Computed values

MnFeCo6 (Amm2) | r²SCAN, from the optical spectrum | free-carrier plasma frequency ωp: 6.66 eV
AgZn2BO4 (#121) | Boltzmann equation in r²SCAN | wave-like tunneling fraction of the lattice thermal conductivity at room temperature from the Boltzmann transport equation with r2SCAN: 3.11 % | κL anisotropy (max/min) at room temperature from the r²SCAN phonon BTE: 1.38 | smallest eigenvalue of the κL tensor at room temperature (r2SCAN-BTE): 5.32 W/m-K | mean relative spectral width of the phonon modes at room temperature from Boltzmann transport theory at the r²SCAN level: 1.99 % | κl,avg at room temperature (r²SCAN): 6.65 W/m-K
ordered Mg1.5Zn0.5Au (#65) | r²SCAN, for the best-conducting or the mean polarisation | first plasmon energy Ep (best-conducting or mean polarisation): 8.93 eV
Sc5O7 (C2/m) | PBEsol | G: 93 GPa | elastic modulus (E): 240 GPa
SrIn2P2 (#194) | AMSET without the carriers' screening of phonons (r²SCAN's bands fitted to HSE06's, with spin-orbit coupling) | μn at 600 K from AMSET: 283 cm2/V·s | AMSET power factor at 600 K and optimal electron doping: 37.9 μW/(cm K²) | S (AMSET, ne = 10¹⁹ cm⁻³, T = 600 K): -166 uV/K | peak dimensionless figure of merit for electron carriers at 600 K with an assumed phonon thermal conductivity κph: 0.51 | AMSET electron mobility along the second-best axis at 600 K: 258 cm2/V·s | electron POP scattering rate at 600 K (undoped crystal): 42.8 per ps
PbSnTe2 (R-3m) | r2SCAN | density: 7.16 g/cm³ | energy relative to the most stable decomposition products: 4 meV per atom | E_coh: 3.02 eV/atom
K4U5O15(TeO3)2 (#2) | phonons at Γ and the response to a field (r²SCAN) | effective polar phonon frequency in energy units: 36 meV
BaAlO(BO3) (#66) | HSE06 | κL along a at room temperature (HSE06, BTE): 2.40 W/m-K | bb component of the lattice thermal conductivity tensor at room temperature (BTE with HSE06 force constants): 1.34 W/m-K | κL,c (300 K, BTE, HSE06): 3.77 W/m-K | mean free path above which phonons carry half of the heat at room temperature (Boltzmann transport, HSE06): 13.1 nm | mean phonon thermal conductivity κph at room temperature for isotopically pure material (Boltzmann transport, HSE06): 2.52 W/m-K | four-phonon scattering fraction for heat-carrying phonons at room temperature (BTE, HSE06): 18.1 %
Cu2GaS3 (#9) | r2SCAN | bulk modulus B0: 86 GPa
YZn3Ga (I4mm) | r2SCAN | density: 6.62 g/cm³ | energy relative to the most stable decomposition products: 4 meV per atom | E_coh: 2.74 eV/atom | electronic density of states at the Fermi level N(EF): 0.33 per eV per atom
Ni2Se (#63) | r2SCAN | density: 6.78 g/cm³ | energy relative to the most stable decomposition products: 50 meV per atom | E_coh: 4.14 eV/atom | electronic density of states at the Fermi level N(EF): 0.68 per eV per atom
thortveitite-type indium germanate | HSE06 | calculated electronic band gap: 3.88 eV; vs experiment: band gap 4.43 eV
RuSb (#62) | r²SCAN+rVV10 | magnetization M: 0.00 Bohr magnetons per atom
CaHgO2 (#166) | r2SCAN | mean sound velocity (Debye average): 1.50 km/s | maximum speed of sound in any direction: 6.35 km/s | slowest speed of sound in any crystal direction: 0.63 km/s | polycrystalline specific acoustic impedance ρv_L: 25.6 MRayl | minimum lattice thermal conductivity at room temperature (Cahill model): 0.56 W/m-K
WMo3 (Pm-3n) | r²SCAN, quasi-harmonic to first order | direction-averaged linear expansion coefficient αL(300 K) computed with the r2SCAN functional: 4.8 ×10⁻⁶ K⁻¹ | mean linear CTE (300–1000 K, r2SCAN): 5.0 ×10⁻⁶ K⁻¹ | average Grüneisen parameter at room temperature (r2SCAN): 1.62 | αV BT (300 K, r²SCAN): 3.99 MPa/K
KLaNb2O7 (#38) | DD-RSH-CAM with spin-orbit coupling | calculated Eg^dir − Eg (DD-RSH-CAM): 0.22 eV